With HSE, we obtain for Si on B's site in h-BN (space group P63/mmc) (at the measured lattice, charge 0, spin 1/2, about C3v symmetry, nucleus: N with 3 B at 1.45 Å, 3.08 Å from the atom with the most spin) an isotropic hyperfine parameter A_iso of ¹⁴N of 15.6 MHz, a ¹⁴N anisotropic hyperfine constant b (A∥ = a + 2b) of 3.73 MHz, a quadrupolar coupling constant CQ for nitrogen-14 of -0.20 MHz, an EFG asymmetry parameter η of 0.00, a spin density integrated over the atom's Voronoi cell of 0.085 electrons and a s-orbital spin population in the atom's PAW sphere of 0.006 electrons.

With DD-PBE0 on HSE06 geometries, we obtain for a Sc_Al-Hf_Al pair in w-AlN (charge 0, spin 1/2, about C1 symmetry, nucleus: N with 2 Al at 1.83 to 1.85 Å, 1 Hf at 2.02 Å and 1 Sc at 2.07 Å, 2.07 Å from the atom with the most spin) an isotropic hyperfine parameter A_iso of ¹⁴N of 0.17 MHz, a ¹⁴N anisotropic hyperfine constant b (A∥ = a + 2b) of 1.80 MHz, a quadrupolar coupling constant CQ for nitrogen-14 of 0.95 MHz and a spin density integrated over the atom's Voronoi cell of 0.049 electrons.

With DD-PBE0 on HSE06 geometries, we obtain for Cd on Ga's site next to interstitial Li in wurtzite GaN (space group P63mc) (charge +1, spin 1/2, about Cs symmetry, nucleus: N with 4 Ga at 1.94 to 1.95 Å, 2.98 Å from the atom with the most spin, mean of 2 alike) an isotropic hyperfine parameter A_iso of ¹⁴N of 2.17 MHz, a ¹⁴N anisotropic hyperfine constant b (A∥ = a + 2b) of 3.42 MHz, a quadrupolar coupling constant CQ for nitrogen-14 of 0.40 MHz and a spin density integrated over the atom's Voronoi cell of 0.062 electrons.

Calculations on vanadium (V, which isn't a vacancy) on Si's site in beta-Si3N4 (space group P63/m) (charge -2, spin 3/2, about Cs symmetry, nucleus: N with 2 Si at 1.63 to 1.65 Å and 1 V at 1.98 Å, 1.98 Å from the atom with the most spin, mean of 2 alike) with DD-PBE0 on HSE06 geometries yield an isotropic hyperfine parameter A_iso of ¹⁴N of -3.18 MHz, a ¹⁴N anisotropic hyperfine constant b (A∥ = a + 2b) of 0.29 MHz, a quadrupolar coupling constant CQ for nitrogen-14 of 1.34 MHz and a spin density integrated over the atom's Voronoi cell of 0.054 electrons.